{"compound": "ordered ZnSe0.8S0.2", "space_group": "I-4", "method": "HSE", "V/N [Å³/atom]": 22.5}